At the HSE06+D3(BJ) level, the mercury iodide HgI (F-43m, no. 216) (at 0.5 GPa) (remark: doubtful: it includes the strain energy of another functional's geometry) shows an enthalpy difference with respect to the I4/mmm structure of 509.6 meV per atom.
According to DFT-HSE06, the barium palladium arsenide BaPd2As2 (C2/m, no. 12) (at 3 GPa) (remark: doubtful: it includes the strain energy of another functional's geometry) has an enthalpy difference with respect to the I4/mmm structure of -34.26 meV per atom.
According to PET-OMat-S (machine-learned potential), KrF2 (Fm-3m, no. 225) (at 4 GPa) (remark: doubtful: it includes the strain energy of another functional's geometry) has an enthalpy difference with respect to the I4/mmm structure of 529.8 meV per atom.